1. α-cristobalite SiO2(101) with 4.9 single silanols per nm², C atom (in C5H13OSi; bonded to H, O and 2 C) of the adsorbed product of the step O-SiMe2(NMe2)* + iPrOH → O-SiMe2(OiPr)* + HNMe2 (earlier: SiMe2(NMe2)2 binds at O-H and loses NMe2 as HNMe2), coverage 0.61 per nm²: PBEsol ΔSCF on r²SCAN+rVV10 geometries (remark: not checked against measurements; the product may have lower forms) core-level C 1s binding-energy shift (relative to C bonded to H, O and 2 C in gaseous iPrOH) 0.30 eV